compound & space group & system & method & remark & result \\
\hline
tetragonal PbTiO$_{3}$(001) thin film (space group P4mm) with gold (001) top and bottom electrodes shorted together & - & ferroelectric thickness 16 cation layers, lower face TiO$_{2}$, upper face PbO, fcc gold contacts strained to match it, ideally abrupt interfaces, one domain, P toward the top contact after switching on its own from the opposite direction & TASK on r2SCAN+rVV10 geometries & the same calculation in HSE06 missed its lab check; the electrode is strained by up to 5.7% & φ$_{Bn}$ at the interface where P points from the electrode into the film 1.45 eV; Schottky barrier for electrons Φ$_{Bn}$ (P toward the contact) 0.51 eV; Φ$_{p}$ (P pointing away from the interface) 1.05 eV; p-type SBH (polarization into the interface) 1.99 eV \\
alpha-quartz SiO$_{2}$ & - & P$_\text{Si}$–v$_\text{Si}$, spin magnetic moments of 0 and 1 μB in charge states -1 and -2, respectively & HISS & a lower electronic state was found; one charge is never the lowest (negative U); one vibration describes it poorly; from an extrapolated curve; such values missed their lab check & electron–phonon coupling strength (Huang–Rhys factor) in charge state -2, from the geometry of charge state -1 240 \\
HfO$_{2}$ & Pca2$_{1}$, #29 & La$_\text{Hf}$–Y$_\text{Hf}$, charge -1, spin 1/2, about C1 symmetry, nucleus: Hf with 7 O at 2.04 to 2.25 Å, 4.07 Å from the atom with the most spin & PBEsol on HSE06 geometries & this charge is never the stable one; the electron may be partly the host's own & atomic spin population (Voronoi partitioning) 0.008 electrons \\
GaSb (110) surface, otherwise clean & - & reaction AsHC(CH3)3* → AsH* + H* + CH2C(CH3)2(g) (β-hydride elimination; the group's β H atom goes to a surface Sb atom that is three or more bonds from its site) at two bonded surface atoms (Ga-AsHC(CH3)3 and Sb-H), periodic surface cell, 1.58 nm² & rev-vdW-DF2//r2SCAN+rVV10 & not checked against measurements & reaction energy with products at infinite separation 2.13 eV \\
product complex of the gas-phase silylation Ni(tmeda)Cl2 + SiH4 → Ni(tmeda)(SiH3)Cl + HCl & - & triplet; tmeda: tetramethylethylenediamine & r2SCAN-D4//ωB97X-D3(BJ) & not checked against measurements & ΔH_298 with respect to the isolated reactants 96.7 kJ mol⁻¹ \\
hydroxyl-covered monoclinic ZrO$_{2}$($\bar{1}$11) with a bridging OH density of 4.5 × 10¹⁴ cm⁻² & - & N atom (bonded to 2 C and Zr, and to Zr of the surface; one of 2 alike) of intact adsorbed ZrCp(NMe2)3, adsorbate coverage of 0.75 per nm² & PBEsol ΔSCF on r2SCAN+rVV10 geometries & its lab check passed, but had no case like this; partly dissociated, with a bond stretched by over 18%; a bond of the surface opens & N 1s core ionization energy (relative to the vacuum level of the surface with no adsorbate, calibrated using one experimental peak) 402.66 eV \\
(0001) surface of β-Si$_{3}$N$_{4}$ terminated by OH (6.0 nm⁻²) and NH (6.0 nm⁻²) & - & etch step (*N)2(*NH)SiF + HF(g) → (*N)(*NH)SiF2 + *NH (HF breaking the Si-N back bond (to *N)), supercell cross-section 1.50 nm² & HSE06-D3(BJ)//r2SCAN+rVV10 with a ωB97M-V cluster correction & not checked against measurements; the surface is metastable, as it has a lower form & reactant adsorption energy (negative if bound) -0.54 eV \\
Si–N bond-breaking reaction of Si(NHSiH$_{3}$)(NH$_{2}$)$_{2}$-NH$_{2}$ (a cluster representing silicon nitride) with HF and H$_{3}$PO$_{4}$ in water & - & 3 more waters included explicitly, 1 mol dm⁻³ etchant with its components already associated, proceeds associatively & ωB97M-V/C-PCM//B3LYP-D4 & this method missed its lab check; ωB97M-V's Si-N barriers are far below those from measured etch rates & Gibbs free energy barrier at 25 °C (largest rise from the reactants or any preceding minimum) 82.4 kJ mol⁻¹; per-bond log10 TST rate (rate in s⁻¹) for 1 M preassociated etchant at T = 25 °C -1.6 \\